- ordered Cd0.125Zn0.875S (space group Pm), As atom occupying a S lattice site (site 6 of 8), sublattice concentration 1/16: HSE06 (remark: doubtful: the k-mesh, or the interpolation on it, may be too coarse) total magnetic moment per cell 1 Bohr magnetons, largest on-site spin moment 0.307 Bohr magnetons
- wurtzite MgTe (space group P63mc), P substituting for Mg, 1 in 24: WC total magnetic moment per cell 1 Bohr magnetons, largest on-site spin moment 0.551 Bohr magnetons
- VSe2 (space group P63/mmc), neutral Se vacancy (site 2 of 2), 36-atom cell: HISS (remark: doubtful: the cells may differ in a second way, such as a distortion that only some of them made, so their differences needn't come from the stated change) total magnetic moment per cell 14.5 Bohr magnetons
- GaNbO4 (space group I-4), Ge substituting for Ga, 1 in 4: r2SCAN total magnetic moment per cell 1 Bohr magnetons, largest on-site spin moment 0.273 Bohr magnetons
- GaIn7As5Sb3 (space group R3m), neutral vacant Sb site (site 1 of 3), 48-site supercell: PBEsol (remark: doubtful: it relaxed to a cell whose proportions differ from the given one's by over 8%) total magnetic moment per cell 0.389 Bohr magnetons, largest on-site spin moment 0.035 Bohr magnetons
- AlLaGeO5 (space group C2/c), neutral vacant Al site, 48-site supercell: r2SCAN (remark: doubtful) total magnetic moment per cell 3 Bohr magnetons
- BGe5N8 (space group P1), dopants far apart: PBEsol (remark: doubtful: the moment doesn't fit the electron count, so bands are partly filled on this k-mesh) total magnetic moment per cell 1.5 Bohr magnetons, largest on-site spin moment 0.298 Bohr magnetons
- WIn2Ba3O9 (space group P-3m1), neutral vacant Ba site (site 2 of 2), 45-site supercell: r²SCAN+rVV10 total magnetic moment per cell 2 Bohr magnetons, largest on-site spin moment 0.393 Bohr magnetons